Calculated properties

Formula	System	Method	Remark	Result
F_O defect in a-In-Ga-O (In/Ga = 1/1)	at an O site originally bonded to Ga at 1.83 Å, In at 2.09 Å, In at 2.10 Å, Fermi level at the conduction band minimum, against ½F2 and ½O2	DD-PBE0	a learned potential made the glass; not checked against measurements; one site in one model; includes a lasting rearrangement of the glass	defect formation energy E^f[X^q] for q = +1 -0.57 eV
Al(CH3)2 adsorbed on Al/Cu-terminated η2-CuAl(001) (axes b < c < a)	-	r2SCAN+rVV10//rev-vdW-DF2	the same calculation in rev-vdW-DF2 missed its lab check	formation energy relative to Al(s), CH₄(g) and H₂(g) 0.51 eV